DFT results

Crystal & Case & Theory & Remark & Reaction energy for dissociation at 0 K [eV] \\
\hline
gas-phase reaction SiHClI$_2$⁻ → SiHClI⁻ + I & - & ωB97M-V//ωB97X-D3(BJ) & not checked against measurements & 1.63 \\
the gas-phase dissociation Ru(cod)(CO)3⁺ → Ru(CO)3 + cod⁺ & cod: 1,5-cyclooctadiene & ωB97M-V//ωB97X-D3(BJ) & not checked against measurements & 4.44 \\
NCl$_2$Br⁺ → Cl⁺ + NClBr in the gas phase & - & ωB97M-V//ωB97X-D3(BJ) & not checked against measurements & 5.22 \\
gas-phase dissociation ZrF4(NH3)⁺ (in loosely held pieces) → ZrF4 + NH3⁺ & - & ωB97M-V//ωB97X-D3(BJ) & not checked against measurements & 0.65 \\
gas-phase dissociation P(CF3)⁺ (rearranged) → P + CF3⁺ & - & ωB97M-V//ωB97X-D3(BJ) & not checked against measurements & 3.67 \\
the gas-phase dissociation GeCl2(NMe2)2⁺ → GeCl2(NMe2) + NMe2⁺ & - & ωB97M-V//ωB97X-D3(BJ) & not checked against measurements; a ground state's spin is unsure; the ion is taken intact, though it has a lower isomer & 3.78 \\
gas-phase dissociation Se(NHMe)2⁻ (in loosely held pieces) → Se(NHMe) + NHMe⁻ & - & ωB97M-V//ωB97X-D3(BJ) & not checked against measurements; the ion is at best metastable & 1.46 \\
the gas-phase dissociation IrO(OH)⁻ → Ir(OH) + O⁻ & - & ωB97M-V//ωB97X-D3(BJ) & not checked against measurements; unsure, as CCSD(T) disagrees; includes a large, rough spin-orbit shift & 6.05 \\
gas-phase dissociation YCl2(NHMe)⁻ → YCl2⁻ + NHMe & - & ωB97M-V//ωB97X-D3(BJ) & not checked against measurements & 3.35 \\
the gas-phase dissociation SiF⁺ → Si + F⁺ & - & ωB97M-V//ωB97X-D3(BJ) & not checked against measurements & 16.40 \\
gas-phase bond cleavage in SeHF⁻ yielding SeF + H⁻ & - & ωB97M-V//ωB97X-D3(BJ) & not checked against measurements & 3.37 \\
the gas-phase dissociation Hf(NMe2)3(OiPr)⁺ → Hf(NMe2)2(OiPr)⁺ + NMe2 & - & ωB97M-V//ωB97X-D3(BJ) & not checked against measurements & 2.50 \\
reaction SnOI⁺(g, rearranged) → SnI(g) + O⁺(g) & - & ωB97M-V//ωB97X-D3(BJ) & not checked against measurements & 9.53 \\
gas-phase dissociation V(OiPr)⁻ → V + OiPr⁻ & - & ωB97M-V//ωB97X-D3(BJ) & not checked against measurements; a ground state's spin is unsure & 2.85 \\
gas-phase dissociation SiPh(OMe)⁻ → Si(OMe) + Ph⁻ & - & ωB97M-V//ωB97X-D3(BJ) & not checked against measurements & 3.07 \\
SnCl$_4$(NH$_3$)⁺ → Cl⁺ + SnCl$_3$(NH$_3$) in the gas phase & - & ωB97M-V//ωB97X-D3(BJ) & not checked against measurements & 6.38 \\
the gas-phase dissociation Pd(O2CH)2⁻ → Pd(O2CH)⁻ (rearranged) + O2CH & - & ωB97M-V//ωB97X-D3(BJ) & not checked against measurements & 4.37 \\
gas-phase dissociation C2F4⁺ → CF2⁺ + CF2 & parent molecule: tetrafluoroethylene & ωB97M-V//ωB97X-D3(BJ) & not checked against measurements & 4.42 \\
the gas-phase dissociation As(SH)⁺ → As + SH⁺ & - & ωB97M-V//ωB97X-D3(BJ) & not checked against measurements & 4.77 \\
gas-phase dissociation CoCl2(NCMe)⁻ (in loosely held pieces) → CoCl(NCMe)⁻ (rearranged) + Cl & NCMe: acetonitrile & ωB97M-V//ωB97X-D3(BJ) & not checked against measurements; a ground state's spin is unsure & 4.88 \\
gas-phase dissociation Hf(NMe2)2(OiPr)⁻ → Hf(NMe2)2 + OiPr⁻ & - & ωB97M-V//ωB97X-D3(BJ) & not checked against measurements & 3.42 \\
dissociation of ZrCl$_4$(NH$_3$)⁺ into ZrCl$_4$ and NH$_3$⁺ in the gas phase & - & ωB97M-V//ωB97X-D3(BJ) & not checked against measurements & 1.05 \\
gas-phase dissociation InCl(NEt2)⁺ → InCl + NEt2⁺ (rearranged) & - & ωB97M-V//ωB97X-D3(BJ) & not checked against measurements; the ion is at best metastable & -1.28 \\
gas-phase bond cleavage in SiF$_3$Br⁻ yielding SiF$_2$Br + F⁻ & - & ωB97M-V//ωB97X-D3(BJ) & not checked against measurements & 3.87 \\